PET-MAD-S 1.6+D3(BJ) (machine-learned potential) run on ZnN2O6 (Pa-3) finished: volume = 11.4 Å³ per atom
LDA run on indium aluminum gallium selenide (InAlGa2Se6) (Cm) finished: mean electron mass = 0.16 electron masses
GW (G0W0 from PBE) run on Ge2SbBiS5 (P3m1) finished: calculated smallest direct gap = 0.653 eV
r2SCAN run on barium lead tantalum oxide (Ba3PbTa2O9) (P6_3/mmc) finished: density = 7.377 g/cm³, mean distance to the nearest neighbour = 2.168 Å, lattice constant a = 6.015 Å, lattice constant c = 16.16 Å, mean distance from the Pb site to its 6 nearest neighbours = 2.471 Å
PBE run on In2BAlN4 (Cm) finished: volume = 11.9 Å³ per atom
GW (G0W0 from LDA) run on fluorite-type magnesium difluoride (Fm-3m), at 4 GPa finished: calculated band gap = 11.11 eV [lab value: MgF2 (P42/mnm) at ambient pressure: optical gap 11.8 eV (single crystal, approximate one-photon absorption edge)]
PBE run on cesium titanium(IV) chloride (Cs2TiCl6) (Fm-3m), at 2 GPa finished: mean electron mass = 2.58 electron masses
PBEsol run on TiSiO4 (Cmmm), -2.25% biaxial strain in the (010) plane finished: energy relative to the unstrained cell = 24.49 meV/atom, mean in-plane stress, positive in tension = -19.52 GPa